Simulation summary

With r²SCAN, we obtain for Bi2SnS5 (P21/m) an energy of formation of -0.42 eV per atom. Calculations on orthorhombic CaPo4Y2 (Cmcm) with r2SCAN+rVV10 yield a density of 7.04 g/cm³, an energy above competing phases of 52 meV/atom and a cohesive energy of 4.34 eV/atom. Calculations on orthorhombic CCr2SiY (Cmcm) with r²SCAN yield an energy of formation of -0.42 eV per atom. With r²SCAN, we obtain for trigonal AlGe2Ni (P3m1) a density of 5.51 g/cm³, an energy above competing phases of 19 meV/atom, a cohesive energy of 4.32 eV/atom and a states at Fermi level of 0.21 per eV per atom. Calculations on tetragonal K2Mo3Na2O12V (P4mm) with r²SCAN yield an energy of formation of -2.26 eV per atom. With r²SCAN, we obtain for Ga8C (Fmm2) an energy of formation of 0.03 eV per atom. Calculations on Ni2CoMoO6 (Pc) with r2SCAN+U yield a volume of 11.2 Å³ per atom. With r²SCAN, we obtain for orthorhombic CoMnNb (Cmcm) a spin polarisation of a current along its best direction of 0.00 %, a largest altermagnetic splitting of 0.00 eV, a mean altermagnetic splitting of 0.000 eV and a lead of the best altermagnetic order over the best other of -34.6 meV per magnetic atom.